First-principles data

r2SCAN+rVV10 predicts that the reaction Si(SiH3)4(g) → Si(SiH3)3* + SiH3* (dissociative adsorption) at two bonded surface atoms (bare Si and bare Si) on otherwise hydrogen-terminated Si(110) surface (A_cell = 1.25 nm²) has a change in the cell's outward dipole (at the transition state, from the surface before the step) of -0.10 e Å and a change in the cell's outward dipole (with the products adsorbed, from the surface before the step) of -0.05 e Å.